Computed values

At the DFT-r2SCAN level, CoYC$_{2}$ (Amm2) shows an electronic density of states near the Fermi level (within about 0.2 eV) of 0.357 states/eV per atom, an average electron speed at the Fermi level of 2.340 10⁵ m/s, a G$_{VRH}$ of 102.6 GPa, a Young's modulus E in the Hill approximation of 258.5 GPa, a polycrystalline Poisson's ratio ν (Hill average) of 0.259 and a longitudinal sound speed in the polycrystalline material of 7.271 km/s.